Calculated properties

At the RPBE//r2SCAN+rVV10 level, the reaction OH(surface) + HF(g) → F(surface) + H2O(g) on hydroxylated wurtzite ZnO(0001) with 5.6 bridging OH per nm², after replacing 0.9 OH per nm² by F (1.08 nm² cell) (remark: not checked against measurements; the polar slab has an unscreened field) shows a mean ΔE_rxn from zero up to this coverage of -0.45 eV.
According to rev-vdW-DF2//r2SCAN+rVV10, the reaction HCl(g) → HCl(surface, split or whole) on hydroxylated m-HfO2(-111) with singly coordinated and bridging OH at 2.3 and 2.3 per nm² respectively, after HCl adsorption of 3.1 per nm² (1.31 nm² cell) (remark: not checked against measurements; a rebuilt layer, which a real surface needn't reach) has a mean ΔE_rxn from zero up to this coverage of -1.56 eV and an average reaction energy from 1.5 per nm² to this coverage of -1.44 eV.
According to rev-vdW-DF2//r2SCAN+rVV10, the reaction F(g) → F(surface) on Cu(110) + 2.8 F/nm² (adsorbed on the bare surface) (0.72 nm² cell) (remark: r2SCAN+rVV10 missed its lab check) has a mean ΔE_rxn from zero up to this coverage of -4.31 eV.
At the r2SCAN+rVV10 level, the reaction Br(g) → Br(surface) on initially bare Al(110), after adsorbing 4.4 Br per nm² (0.90 nm² cell) (remark: this method missed its lab check) shows a mean ΔE_rxn from zero up to this coverage of -3.35 eV.
According to RPBE//r2SCAN+rVV10, the reaction 1/2 Cl2(g) → Cl(surface) on initially bare TiN(100), after adsorbing 2.8 Cl per nm² (0.71 nm² cell) (remark: not checked against measurements) has a mean ΔE_rxn from zero up to this coverage of -2.15 eV and an average reaction energy from 1.4 per nm² to this coverage of -2.03 eV.
According to RPBE//r2SCAN+rVV10, the reaction HF(g) → F(surface) + 1/2 H2(g) on originally adsorbate-free diamond(100) with rows of non-buckled dimers in 2×1 order, with 2.0 F nm⁻² added by adsorption (1.01 nm² cell) (remark: r2SCAN+rVV10 missed its lab check on metals; r2SCAN+rVV10's magnetism here may be an artefact) has a mean ΔE_rxn from zero up to this coverage of -0.80 eV.
At the rev-vdW-DF2//r2SCAN+rVV10 level, the reaction 1/2 S2(g) → S(surface) on S adsorbed on clean NiAl(110), coverage 17.3 nm⁻² (0.92 nm² cell) (remark: r2SCAN+rVV10 missed its lab check; a rebuilt layer, which a real surface needn't reach; r2SCAN+rVV10's magnetism here may be an artefact) shows a mean ΔE_rxn from zero up to this coverage of -1.87 eV and an average reaction energy from 13.0 per nm² to this coverage of -1.83 eV.
According to RPBE//r2SCAN+rVV10, the reaction HBr(g) → Br(surface) + 1/2 H2(g) on Ru(0001) + 5.3 Br/nm² (adsorbed on the bare surface) (0.76 nm² cell) (remark: r2SCAN+rVV10 missed its lab check) has a mean ΔE_rxn from zero up to this coverage of -1.47 eV.